Compound	Space group	System	Theory	Result
Li2O	P42/mnm	P_O, on 1 of 8 sublattice sites	PBEsol	substitution energy 6.1 eV
Y3Ni8Ag	Cm	V_Y^{0} (next to 1 Ag, 12 Ni and 3 Y), 36 atoms per supercell	LDA	density of states within about 0.4 eV of the Fermi level 0.960 states/eV per atom
Nb5Te4	I4/m	Sc_Nb (7-fold site), on 1 of 15 sublattice sites	PBEsol	density of states within about 0.4 eV of the Fermi level 0.594 states/eV per atom
(1 0 0)-oriented CaPdAgSi2 surface	I-4m2	film thickness 6.3 Å	r²SCAN	mean distance to the nearest neighbour 2.540 Å; distance between the film's outermost nuclei 4.844 Å; shortest distance between two atoms 2.333 Å